Crystal; Space group; Functional; Result
PtNi2; Pm; r²SCAN; "nearest-neighbour spacing d(Ni–Ni) 2.47 angstrom; Ni–Pt nearest-neighbor distance 2.52 angstrom"
Pd2CaBa; Amm2; r²SCAN; "nearest-neighbour spacing d(Pd–Pd) 2.78 angstrom; Ca–Pd nearest-neighbor distance 3.05 angstrom; Ba–Pd nearest-neighbor distance 3.17 angstrom"
AlNa3O3; P21/c; r²SCAN; "Al–O nearest-neighbor distance 1.72 angstrom; Na–O nearest-neighbor distance 2.21 angstrom"
Au8Ni; I4/mmm; r²SCAN; "Ni–Au nearest-neighbor distance 2.80 angstrom; nearest-neighbour spacing d(Au–Au) 2.81 angstrom"
Be12Au; I4/mmm; r²SCAN; "nearest-neighbour spacing d(Be–Be) 2.12 angstrom; Au–Be nearest-neighbor distance 2.58 angstrom"
Hf5MnSn2; I4/mcm; r²SCAN; "nearest-neighbour spacing d(Hf–Hf) 2.74 angstrom; Hf–Mn nearest-neighbor distance 2.74 angstrom; nearest-neighbour spacing d(Mn–Mn) 2.74 angstrom; Hf–Sn nearest-neighbor distance 2.90 angstrom"
AlGaSr; P4/nmm; r²SCAN; "Ga–Al nearest-neighbor distance 2.71 angstrom; Sr–Ga nearest-neighbor distance 3.24 angstrom"
Ba2LaAlTe5; Cmc21; r2SCAN+rVV10; "Al–Te nearest-neighbor distance 2.57 angstrom; La–Te nearest-neighbor distance 3.12 angstrom; Ba–Te nearest-neighbor distance 3.44 angstrom"
Au3Pd2Ca4; P-3m1; r²SCAN; "nearest-neighbour spacing d(Au–Au) 2.82 angstrom; Pd–Au nearest-neighbor distance 2.86 angstrom; Ca–Pd nearest-neighbor distance 2.95 angstrom; Ca–Au nearest-neighbor distance 3.02 angstrom"
FeCaKCl5; C2/c; r2SCAN+U+rVV10; "Fe–Cl nearest-neighbor distance 2.32 angstrom; Ca–Cl nearest-neighbor distance 2.63 angstrom; K–Cl nearest-neighbor distance 3.03 angstrom"
ThRb2I5Br; I4mm; r2SCAN+rVV10; "Th–Br nearest-neighbor distance 2.80 angstrom; Th–I nearest-neighbor distance 3.04 angstrom; Rb–I nearest-neighbor distance 4.09 angstrom"
La4GeSbN; Cmcm; r2SCAN+rVV10; "La–N nearest-neighbor distance 2.47 angstrom; La–Ge nearest-neighbor distance 3.19 angstrom; La–Sb nearest-neighbor distance 3.20 angstrom"
PbAg2Cl6; C2/c; r2SCAN+rVV10; "Ag–Cl nearest-neighbor distance 2.38 angstrom; Pb–Cl nearest-neighbor distance 2.75 angstrom"
CuMgSe2; P3m1; r²SCAN; "Cu–Se nearest-neighbor distance 2.41 angstrom; Mg–Se nearest-neighbor distance 2.51 angstrom"
Li3Pt2Ge2; R-3m; r²SCAN; "Pt–Ge nearest-neighbor distance 2.48 angstrom; Li–Pt nearest-neighbor distance 2.71 angstrom; nearest-neighbour spacing d(Li–Li) 2.73 angstrom"
GaCs4I5; I4; r2SCAN+rVV10; "Ga–I nearest-neighbor distance 2.96 angstrom; Cs–I nearest-neighbor distance 3.76 angstrom"
YbLiFr2Cl6; Fm-3m; r2SCAN+rVV10; "Yb–Cl nearest-neighbor distance 2.60 angstrom; Li–Cl nearest-neighbor distance 2.61 angstrom; Fr–Cl nearest-neighbor distance 3.68 angstrom"
CrTiTe4; P2/m; r2SCAN+rVV10; "Cr–Te nearest-neighbor distance 2.72 angstrom; Ti–Te nearest-neighbor distance 2.75 angstrom"
InNiCo2C; P4/mmm; r²SCAN; "Co–C nearest-neighbor distance 1.91 angstrom; Ni–C nearest-neighbor distance 1.92 angstrom; Ni–In nearest-neighbor distance 2.70 angstrom"
InScRb2Br6; R-3; r2SCAN+rVV10; "Sc–Br nearest-neighbor distance 2.65 angstrom; In–Br nearest-neighbor distance 3.16 angstrom; Rb–Br nearest-neighbor distance 3.42 angstrom"
UAu2K2Te4; C2/m; r2SCAN+rVV10; "Au–Te nearest-neighbor distance 2.74 angstrom; U–Te nearest-neighbor distance 3.05 angstrom; K–Te nearest-neighbor distance 3.45 angstrom"
K2SrVB5O12; P21; r²SCAN; "B–O nearest-neighbor distance 1.34 angstrom; V–O nearest-neighbor distance 1.65 angstrom; Sr–O nearest-neighbor distance 2.48 angstrom; K–O nearest-neighbor distance 2.55 angstrom"
KCrUO6; P21/c; r2SCAN+U; "Cr–O nearest-neighbor distance 1.58 angstrom; U–O nearest-neighbor distance 1.81 angstrom; K–O nearest-neighbor distance 2.71 angstrom"
Fe2YbP2; I4/mmm; r²SCAN; "Fe–P nearest-neighbor distance 2.19 angstrom; Yb–P nearest-neighbor distance 2.97 angstrom"